Computed values

* LuIn3 in Pm-3m: r2SCAN share of sunlight that a flat surface absorbs 27 %, plasmonic quality −ε1/ε2 at 532 nm 0.95, reflectance at 532 nm 73 %, transmittance of daylight through a film 10 nm thick 16 %, contrast of the reflectance between polarisations at 532 nm 0 points
* h-ZrRuP in P-62m: r2SCAN share of sunlight that a flat surface absorbs 47 %, plasmonic quality −ε1/ε2 at 633 nm 0.00, reflectance at 633 nm 51 %, transmittance of daylight through a film 10 nm thick 18 %, contrast of the reflectance between polarisations at 633 nm 5 points, mean ε2 of the transitions between bands from 800 to 2500 nm 30.4
* orthorhombic ThNi2P2 in Pnma: r2SCAN share of sunlight that a flat surface absorbs 49 %, plasmonic quality −ε1/ε2 at 633 nm 0.00, reflectance at 633 nm 43 %, transmittance of daylight through a film 10 nm thick 31 %, contrast of the reflectance between polarisations at 633 nm 10 points, ratio of the second-greatest to the greatest of the three principal plasma energies 0.87
* trigonal Hf3TiC2Cl4 in P3m1: r2SCAN+rVV10 share of sunlight that a flat surface absorbs 51 %, plasmonic quality −ε1/ε2 at 633 nm 0.00, reflectance at 633 nm 51 %, contrast of the reflectance between polarisations at 633 nm 34 points
* trigonal HfTiCF2 in P3m1: r2SCAN+rVV10 share of sunlight that a flat surface absorbs 45 %, plasmonic quality −ε1/ε2 at 633 nm 0.00, reflectance at 633 nm 59 %, contrast of the reflectance between polarisations at 633 nm 40 points
* Hf2SnN MAX phase: r2SCAN+rVV10 share of sunlight that a flat surface absorbs 38 %, plasmonic quality −ε1/ε2 at 633 nm 0.00, reflectance at 633 nm 50 %, contrast of the reflectance between polarisations at 633 nm 3 points
* θ-CuAl2: r2SCAN share of sunlight that a flat surface absorbs 22 %, plasmonic quality −ε1/ε2 at 800 nm 0.74, reflectance at 800 nm 72 %, transmittance of daylight through a film 10 nm thick 11 %, contrast of the reflectance between polarisations at 800 nm 12 points
* orthorhombic BaCu4As2 in Cmmm: r2SCAN+rVV10 share of sunlight that a flat surface absorbs 53 %, plasmonic quality −ε1/ε2 at 1550 nm 1.73, reflectance at 1550 nm 80 %, transmittance of daylight through a film 10 nm thick 37 %, contrast of the reflectance between polarisations at 1550 nm 33 points, ratio of the second-greatest to the greatest of the three principal plasma energies 0.92
* hexagonal Mg2PtGa in P63/mmc: r2SCAN share of sunlight that a flat surface absorbs 42 %, plasmonic quality −ε1/ε2 at 800 nm 0.42, reflectance at 800 nm 59 %, transmittance of daylight through a film 10 nm thick 28 %, contrast of the reflectance between polarisations at 800 nm 37 points
* ScMo2AlC2 in P63/mmc: r2SCAN share of sunlight that a flat surface absorbs 49 %, plasmonic quality −ε1/ε2 at 633 nm 0.00, reflectance at 633 nm 45 %, contrast of the reflectance between polarisations at 633 nm 8 points, ratio of the second-greatest to the greatest of the three principal plasma energies 1
* V3GaC2 in P63/mmc: r2SCAN share of sunlight that a flat surface absorbs 46 %, plasmonic quality −ε1/ε2 at 633 nm 0.00, reflectance at 633 nm 49 %, transmittance of daylight through a film 10 nm thick 25 %, contrast of the reflectance between polarisations at 633 nm 4 points, ratio of the second-greatest to the greatest of the three principal plasma energies 1
* PdPb2 in I4/mcm: r2SCAN share of sunlight that a flat surface absorbs 29 %, plasmonic quality −ε1/ε2 at 633 nm 0.65, reflectance at 633 nm 69 %, transmittance of daylight through a film 10 nm thick 20 %
* Na3Tl5Sb in P63/mcm: r2SCAN share of sunlight that a flat surface absorbs 29 %, plasmonic quality −ε1/ε2 at 300 nm 2.06, reflectance at 300 nm 72 %, transmittance of daylight through a film 10 nm thick 24 %, contrast of the reflectance between polarisations at 300 nm 14 points, ratio of the second-greatest to the greatest of the three principal plasma energies 0.80
* cubic CuAl in Pm-3m: r2SCAN share of sunlight that a flat surface absorbs 24 %, plasmonic quality −ε1/ε2 at 800 nm 0.36, reflectance at 800 nm 73 %, transmittance of daylight through a film 10 nm thick 10 %, contrast of the reflectance between polarisations at 800 nm 0 points
* orthorhombic VRuB3 in Cmcm: r2SCAN share of sunlight that a flat surface absorbs 40 %, plasmonic quality −ε1/ε2 at 450 nm 0.00, reflectance at 450 nm 52 %, contrast of the reflectance between polarisations at 450 nm 5 points
* cubic LiPdGa2 in Fm-3m: r2SCAN share of sunlight that a flat surface absorbs 32 %, plasmonic quality −ε1/ε2 at 633 nm 0.15, reflectance at 633 nm 52 %, transmittance of daylight through a film 10 nm thick 24 %, contrast of the reflectance between polarisations at 633 nm 0 points, ratio of the second-greatest to the greatest of the three principal plasma energies 1
* tetragonal Ta8Nb in I4/mmm: r2SCAN share of sunlight that a flat surface absorbs 32 %, plasmonic quality −ε1/ε2 at 633 nm 0.56, reflectance at 633 nm 51 %, share of daylight that a film 10 nm thick passes 43 %
* Sc2Fe3Si5 in P4/mnc: r2SCAN share of sunlight that a flat surface absorbs 51 %, plasmonic quality −ε1/ε2 at 633 nm 0.00, reflectance at 633 nm 48 %, contrast of the reflectance between polarisations at 633 nm 4 points, ratio of the second-greatest to the greatest of the three principal plasma energies 0.50
* half-Heusler MgCuSb: r2SCAN share of sunlight that a flat surface absorbs 57 %, plasmonic quality −ε1/ε2 at 250 nm 0.84, reflectance at 250 nm 61 %, transmittance of daylight through a film 10 nm thick 24 %, contrast of the reflectance between polarisations at 250 nm 0 points, ratio of the second-greatest to the greatest of the three principal plasma energies 1
* trigonal PtBi2 in P31m: r2SCAN+rVV10 share of sunlight that a flat surface absorbs 36 %, plasmonic quality −ε1/ε2 at 800 nm 0.00
* tetragonal AcSbTe in I4/mmm: r2SCAN share of sunlight that a flat surface absorbs 54 %, plasmonic quality −ε1/ε2 at 633 nm 0.00, reflectance at 633 nm 39 %, transmittance of daylight through a film 10 nm thick 73 %
* rhombohedral PdCu4Al2 in R-3m: r2SCAN share of sunlight that a flat surface absorbs 22 %, plasmonic quality −ε1/ε2 at 800 nm 7.11, reflectance at 800 nm 95 %, transmittance of daylight through a film 10 nm thick 65 %, contrast of the reflectance between polarisations at 800 nm 2 points, ratio of the second-greatest to the greatest of the three principal plasma energies 1
* orthorhombic Th4Be3C5 in Pmm2: r2SCAN share of sunlight that a flat surface absorbs 54 %, plasmonic quality −ε1/ε2 at 633 nm 0.00, reflectance at 633 nm 45 %, transmittance of daylight through a film 10 nm thick 39 %
* orthorhombic Ca2NiCd in Cmcm: r2SCAN share of sunlight that a flat surface absorbs 38 %, plasmonic quality −ε1/ε2 at 633 nm 0.42, reflectance at 633 nm 56 %, transmittance of daylight through a film 10 nm thick 36 %, contrast of the reflectance between polarisations at 633 nm 16 points, ratio of the second-greatest to the greatest of the three principal plasma energies 0.98
* Lu2Pd2In in P4/mbm: r2SCAN share of sunlight that a flat surface absorbs 37 %, plasmonic quality −ε1/ε2 at 633 nm 0.44, reflectance at 633 nm 57 %, transmittance of daylight through a film 10 nm thick 32 %, contrast of the reflectance between polarisations at 633 nm 12 points, mean ε2 of the transitions between bands from 800 to 2500 nm 44.1
* hexagonal LuMgAl in P-62m: r2SCAN share of sunlight that a flat surface absorbs 36 %, plasmonic quality −ε1/ε2 at 532 nm 0.56, reflectance at 532 nm 65 %, transmittance of daylight through a film 10 nm thick 19 %
* rhombohedral Nb2In7C in R-3m: r2SCAN share of sunlight that a flat surface absorbs 20 %, plasmonic quality −ε1/ε2 at 633 nm 1.08, reflectance at 633 nm 81 %, transmittance of daylight through a film 10 nm thick 12 %, contrast of the reflectance between polarisations at 633 nm 12 points, mean ε2 of the transitions between bands from 800 to 2500 nm 93.8
* cubic SrTl3 in Pm-3m: r2SCAN share of sunlight that a flat surface absorbs 15 %, plasmonic quality −ε1/ε2 at 532 nm 2.67, reflectance at 532 nm 84 %, transmittance of daylight through a film 10 nm thick 39 %, contrast of the reflectance between polarisations at 532 nm 0 points
* monoclinic TiNbSe4 in P2/m: r2SCAN share of sunlight that a flat surface absorbs 60 %, transmittance of daylight through a film 200 nm thick 1 %, ratio of the second-greatest to the greatest of the three principal plasma energies 0.93, reflectance at 555 nm 28 %, plasmonic quality −ε1/ε2 at 555 nm 0.00, contrast of the reflectance between polarisations at 555 nm 4 points
* tetragonal PbAcTe in I4/mmm: r2SCAN share of sunlight that a flat surface absorbs 51 %, transmittance of daylight through a film 200 nm thick 3 %, ratio of the second-greatest to the greatest of the three principal plasma energies 1
* orthorhombic Ca2Pt in Pnma: r2SCAN share of sunlight that a flat surface absorbs 43 %, plasmonic quality −ε1/ε2 at 633 nm 0.76, reflectance at 633 nm 65 %, transmittance of daylight through a film 10 nm thick 45 %
* hexagonal Li2CuAl3 in P63/mmc: r2SCAN share of sunlight that a flat surface absorbs 33 %, plasmonic quality −ε1/ε2 at 300 nm 0.93, reflectance at 300 nm 62 %, transmittance of daylight through a film 10 nm thick 21 %, contrast of the reflectance between polarisations at 300 nm 2 points, ratio of the second-greatest to the greatest of the three principal plasma energies 1